Within HSE, Li on the Al site neighboring B on the Al site in aluminum nitride AlN (charge 0, spin 1, about C1 symmetry, nucleus: Al with 4 N at 1.87 to 1.96 Å, 1.96 Å from the atom with the most spin) is found to have an e²qQ/h of ²⁷Al of 6.27 MHz, an electric field gradient asymmetry parameter of 0.41, a spin density integrated over the atom's Voronoi cell of -0.001 electrons, a site-projected net spin of s character (PAW sphere) of -0.003 electrons, a p-orbital spin population in the atom's PAW sphere of -0.005 electrons and a d-orbital spin population in the atom's PAW sphere of 0.003 electrons.
Within DD-PBE0 on HSE06 geometries, F on the O site neighboring Cl on the O site in α-Al$_2$O$_3$ (R$\bar{3}$c) (charge -1, spin 1/2, about C1 symmetry, nucleus: Al with 5 O at 1.83 to 2.14 Å, 2.48 Å from the atom with the most spin) (remark: this charge is never the stable one) is found to have an e²qQ/h of ²⁷Al of -13.4 MHz and a spin density integrated over the atom's Voronoi cell of 0.155 electrons.
Al on Ti's site next to N on O's site in anatase TiO2 (I41/amd) (charge +1, spin 1/2, about Cs symmetry, nucleus: Al with 4 O at 1.77 to 1.89 Å and 1 N at 1.88 Å, part of the defect, 1.88 Å from the atom with the most spin) was studied in HSE, where its e²qQ/h of ²⁷Al equals -8.05 MHz, its electric field gradient asymmetry parameter equals 0.06, its spin density integrated over the atom's Voronoi cell equals -0.002 electrons, its site-projected net spin of s character (PAW sphere) equals -0.003 electrons, its p-orbital spin population in the atom's PAW sphere equals -0.003 electrons and its d-orbital spin population in the atom's PAW sphere equals 0.001 electrons.
Within r2SCAN on HSE06 geometries, Si on the Ge site neighboring Al on the Ge site in quartz-type GeO$_2$ (charge 0, spin 1/2, about C1 symmetry, nucleus: Al with 4 O at 1.70 to 1.87 Å, part of the defect, 1.87 Å from the atom with the most spin) (remark: HSE06, which gave the structure, may spread the hole too far) is found to have an e²qQ/h of ²⁷Al of 14.2 MHz and a spin density integrated over the atom's Voronoi cell of -0.013 electrons.
Ge on the Si site neighboring Al on the Si site in 4H-SiC (4H polytype, charge 0, spin 1/2, on the hexagonal site of Si and the hexagonal site of Si, about C1 symmetry, nucleus: Al with 4 C at 1.96 to 2.01 Å, part of the defect, 2.01 Å from the atom with the most spin) was studied in PBEsol on HSE06 geometries (remark: probably depends on the cell's size), where its e²qQ/h of ²⁷Al equals 4.82 MHz and its spin density integrated over the atom's Voronoi cell equals 0.017 electrons.
Ga on the Zr site neighboring Al on the Zr site in monoclinic ZrO$_2$ (charge -1, spin 1/2, about C1 symmetry, nucleus: Al with 6 O at 1.88 to 2.04 Å, part of the defect, 1.94 Å from the atom with the most spin) was studied in r2SCAN on HSE06 geometries (remark: this charge is never the stable one), where its e²qQ/h of ²⁷Al equals 3.58 MHz and its spin density integrated over the atom's Voronoi cell equals -0.008 electrons.
Within r2SCAN on HSE06 geometries, an interstitial H atom neighboring Al on the Ti site in tetragonal TiSrO$_3$ (I4/mcm) (charge +1, spin 1/2, about C1 symmetry, nucleus: Al with 6 O at 1.85 to 2.06 Å and 1 H at 2.06 Å, part of the defect, 1.89 Å from the atom with the most spin) (remark: some of the distortion may be the host's own) is found to have an e²qQ/h of ²⁷Al of 4.65 MHz and a spin density integrated over the atom's Voronoi cell of -0.010 electrons.
Within r2SCAN on HSE06 geometries, F on the O site neighboring Al on the Hf site in hafnium oxide HfO$_2$ (Pca2$_1$) (charge +1, spin 1/2, on the O site with 3 Hf at a mean 2.10 Å, about C1 symmetry, nucleus: Al with 5 O at 1.88 to 1.98 Å, part of the defect, 1.89 Å from the atom with the most spin) (remark: a lower, rearranged state exists; the electron may be partly the host's own) is found to have an e²qQ/h of ²⁷Al of 10.7 MHz and a spin density integrated over the atom's Voronoi cell of -0.011 electrons.